DFT results

compound, symmetry, system, functional, electron affinity [eV]
(010)-oriented Ge2Sb2Te5 surface, No. 8, 12.0 Å thick film, r2SCAN, 4.05